Simulation summary

Cd3Zn7Cl16 (P21/m) | r2SCAN+rVV10 | mean atomic volume 24.1 Å³/atom
TcIn15Al16Sb31Te (Cm) | r2SCAN+rVV10 | enthalpy of formation -0.17 eV per atom
In2AlAs3 (Cmc2_1) | DD-RSH-CAM with spin-orbit coupling | theoretical band gap Eg 1.18 eV
Bi2Cr5O18 (P1) | HSE06 | theoretical direct gap Eg^dir 2.90 eV | bandgap calculated with spin–orbit coupling (SOC) 2.94 eV